Simulation summary

HSE06+SOC run on In₇GaP₈ (F-43m, No. 216) finished: ni at 900 K = 3.2e+15 per cm³
r2SCAN+SOC run on BaLa₂In₂S₇ (Pbam, No. 55) finished: ni at 900 K = 1.1e+15 per cm³
r2SCAN+SOC run on Cd₂OS (Cmc2₁, No. 36) (remark: The undoped crystal's own electrons and holes change the coefficient by 10 μV/K or more up to 10¹⁸ per cm³ at 600 K and up to 10¹⁹ at 900 K, and the second set's often at heavier doping and lower temperature too. Those values, of which some even have their sign reversed, hang on the gap, and on giving electrons and holes the same relaxation time. r2SCAN usually makes a gap too narrow. HSE06 gives these bands a gap of 1.06 eV) finished: ni at 300 K = 1e+15 per cm³, ni at 600 K = 3.2e+17 per cm³, ni at 900 K = 2.7e+18 per cm³
r2SCAN+SOC run on BaP₈ (P-1, No. 2) (remark: The undoped crystal's own electrons and holes change the coefficient by 10 μV/K or more up to 10¹⁸ per cm³ at 900 K, and the second set's often at heavier doping and lower temperature too. Those values hang on the gap, and on giving electrons and holes the same relaxation time. r2SCAN usually makes a gap too narrow. HSE06 gives these bands a gap of 1.44 eV) finished: ni at 600 K = 7.1e+15 per cm³, ni at 900 K = 4e+17 per cm³
HSE06+SOC run on Ba₄P₂O (Cmce, No. 64) finished: ni at 900 K = 6.7e+15 per cm³
r2SCAN+SOC run on MgHg3Te4 (I-42m) (remark: The undoped crystal's own electrons and holes change the coefficient by 10 μV/K or more up to 10¹⁸ per cm³ at 300 K, up to 10¹⁹ at 600 K and up to 10¹⁹ at 900 K, and the second set's often at heavier doping and lower temperature too. Those values, of which some even have their sign reversed, hang on the gap, and on giving electrons and holes the same relaxation time. r2SCAN usually makes a gap too narrow. HSE06 gives these bands a gap of 0.54 eV) finished: ni at 300 K = 3.4e+16 per cm³, ni at 600 K = 7.1e+17 per cm³, ni at 900 K = 2.8e+18 per cm³
r2SCAN+SOC run on K4PdP2S8 (P-1) finished: ni at 900 K = 6.8e+15 per cm³
HSE06+SOC run on Hf3Pd4As4 (Pm) finished: ni at 300 K = 1.7e+20 per cm³, ni at 600 K = 2e+20 per cm³, ni at 900 K = 2.6e+20 per cm³
HSE06+SOC run on Ag2ZnSiTe4 (I-4) finished: ni at 900 K = 6.4e+15 per cm³
r2SCAN+SOC run on MgHgS2 (P-4m2) finished: ni at 900 K = 4.6e+15 per cm³
HSE06+SOC run on MgAl2Si2 (P-3m1) finished: ni at 300 K = 2.8e+20 per cm³, ni at 600 K = 3.2e+20 per cm³, ni at 900 K = 3.8e+20 per cm³
r2SCAN+SOC run on chalcopyrite ZnSnN₂ (remark: The undoped crystal's own electrons and holes change the coefficient by 10 μV/K or more up to 10¹⁹ per cm³ at 600 K and up to 10²⁰ at 900 K, and the second set's often at heavier doping and lower temperature too. Those values, of which some even have their sign reversed, hang on the gap, and on giving electrons and holes the same relaxation time. r2SCAN usually makes a gap too narrow. HSE06 gives these bands a gap of 1.18 eV) finished: ni at 300 K = 3.2e+15 per cm³, ni at 600 K = 4.4e+17 per cm³, ni at 900 K = 2.9e+18 per cm³
HSE06+SOC run on PdPtS₂ (Pmmm, No. 47) finished: ni at 600 K = 5.6e+15 per cm³, ni at 900 K = 3.2e+17 per cm³
r2SCAN+SOC run on Ag₂GeTe₂S (Cmc2₁, No. 36) (remark: The undoped crystal's own electrons and holes change the coefficient by 10 μV/K or more up to 10¹⁸ per cm³ at 300 K, up to 10¹⁹ at 600 K and up to 10²⁰ at 900 K, and the second set's often at heavier doping and lower temperature too. Those values, of which some even have their sign reversed, hang on the gap, and on giving electrons and holes the same relaxation time. r2SCAN usually makes a gap too narrow. HSE06 gives these bands a gap of 0.62 eV) finished: ni at 300 K = 1.2e+17 per cm³, ni at 600 K = 3.5e+18 per cm³, ni at 900 K = 2.2e+19 per cm³
r2SCAN+SOC run on Sr₃TeS₂ (P-3m1, No. 164) finished: ni at 900 K = 2.3e+15 per cm³
HSE06+SOC run on BaCaMgSbP (Cmc21) finished: ni at 600 K = 4.3e+14 per cm³, ni at 900 K = 4.1e+16 per cm³
HSE06+SOC run on IrSe₂ (Pnma, No. 62) finished: ni at 300 K = 4.2e+20 per cm³, ni at 600 K = 5.4e+20 per cm³, ni at 900 K = 7e+20 per cm³
r2SCAN+SOC run on CuGeON (Pmc2₁, No. 26) (remark: The undoped crystal's own electrons and holes change the coefficient by 10 μV/K or more up to 10¹⁸ per cm³ at 900 K, and the second set's often at heavier doping and lower temperature too. Those values hang on the gap, and on giving electrons and holes the same relaxation time. r2SCAN usually makes a gap too narrow. HSE06 gives these bands a gap of 2.30 eV) finished: ni at 600 K = 9.4e+14 per cm³, ni at 900 K = 7.4e+16 per cm³
HSE06+SOC run on CuSbS₃ (R-3, No. 148) finished: ni at 600 K = 1.3e+16 per cm³, ni at 900 K = 5.2e+17 per cm³
r2SCAN+SOC run on Ba₃Mg₂Cu₂Sb₄ (P-3m1, No. 164) (remark: The undoped crystal's own electrons and holes change the coefficient by 10 μV/K or more up to 10¹⁹ per cm³ at 600 K and up to 10¹⁹ at 900 K, and the second set's often at heavier doping and lower temperature too. Those values hang on the gap, and on giving electrons and holes the same relaxation time. r2SCAN usually makes a gap too narrow. HSE06 gives these bands a gap of 0.56 eV) finished: ni at 300 K = 6.1e+16 per cm³, ni at 600 K = 2.9e+18 per cm³, ni at 900 K = 1.4e+19 per cm³
r2SCAN+SOC run on AgMgGaTe3 (Cm) (remark: The undoped crystal's own electrons and holes change the coefficient by 10 μV/K or more up to 10¹⁸ per cm³ at 600 K and up to 10¹⁹ at 900 K, and the second set's often at heavier doping and lower temperature too. Those values, of which some even have their sign reversed, hang on the gap, and on giving electrons and holes the same relaxation time. r2SCAN usually makes a gap too narrow. HSE06 gives these bands a gap of 0.97 eV) finished: ni at 300 K = 1.4e+14 per cm³, ni at 600 K = 1.6e+17 per cm³, ni at 900 K = 2.3e+18 per cm³
r2SCAN+SOC run on AgCuTiTe₃ (C2/m, No. 12) (remark: The undoped crystal's own electrons and holes change the coefficient by 10 μV/K or more up to 10¹⁹ per cm³ at 300 K, up to 10²⁰ at 600 K and up to 10²⁰ at 900 K, and the second set's often at heavier doping and lower temperature too. Those values hang on the gap, and on giving electrons and holes the same relaxation time. r2SCAN usually makes a gap too narrow. HSE06 gives these bands a gap of 0.46 eV) finished: ni at 300 K = 7.1e+18 per cm³, ni at 600 K = 5.6e+19 per cm³, ni at 900 K = 1.5e+20 per cm³
r2SCAN+SOC run on Sc2Rh5SiB2 (P4/mbm) (remark: The undoped crystal's own electrons and holes change the coefficient by 10 μV/K or more up to 10²¹ per cm³ at 300 K, up to 10²¹ at 600 K and up to 10²¹ at 900 K, and the second set's often at heavier doping and lower temperature too. Those values, of which some even have their sign reversed, hang on the overlap, and on giving electrons and holes the same relaxation time. r2SCAN can close a real gap. HSE06 gives these bands no gap) finished: ni at 300 K = 5.3e+21 per cm³, ni at 600 K = 5.3e+21 per cm³, ni at 900 K = 5.4e+21 per cm³
r2SCAN+SOC run on B1 CdO (remark: The undoped crystal's own electrons and holes change the coefficient by 10 μV/K or more up to 10¹⁹ per cm³ at 300 K, up to 10²⁰ at 600 K and up to 10²¹ at 900 K, and the second set's often at heavier doping and lower temperature too. Those values, of which some even have their sign reversed, hang on the gap, and on giving electrons and holes the same relaxation time. r2SCAN usually makes a gap too narrow. HSE06 gives these bands a gap of 0.88 eV) finished: ni at 300 K = 3.1e+18 per cm³, ni at 600 K = 1.7e+19 per cm³, ni at 900 K = 4e+19 per cm³